## ordered Sc0.125Al0.875N (Cm), Au_{Al} center, atomically ordered alloy, substitution at the 2a Wyckoff site, 4 neighbouring N atoms, average site–N distance 1.91 Å
r2SCAN results
remark: this charge state isn't settled
dNN(Au–N) at q = +2: 2.08 Å
Au dopant offset from the lattice site at q = +2: 0.31 Å
dNN(Au–N) at q = 0: 2.13 Å
Au dopant offset from the lattice site at q = 0: 0.20 Å